Computed values

* Ce4MgN5 (I4/mmm): DFT-r2SCAN (remark: the magnetic order is undecided) net moment 0.0 μB per atom
* Ti₄CoSb₂ (I4/mcm): r2SCAN+rVV10 (remark: the magnetic order is undecided) net moment 0.0 μB per atom
* Ru₃Ir (P6₃/mmc): DFT-r2SCAN net moment 0.0 μB per atom
* tialite (Al₂TiO₅): r2SCAN+rVV10 net moment 0.0 μB per atom